Computed values

Task: estimate the WC result for BiGaSO6 [#149].
Answer: calculated Eg^dir 2.435 eV

Q: What does r2SCAN+D3(BJ) give for ZnSb2S [#160]?
A: The V/N is 27.3 Å³/atom.

Q: What does vdW-DF-C09 give for Rh2CdAu3Zn6 [#107] (remark: doubtful: it includes the strain energy of another functional's geometry)?
A: The formation energy per atom is -0.26 eV atom⁻¹.

Task: estimate the PET-OMat-S (machine-learned potential) result for Ga5AlPBi5 [#156].
Answer: V/N 31.5 Å³/atom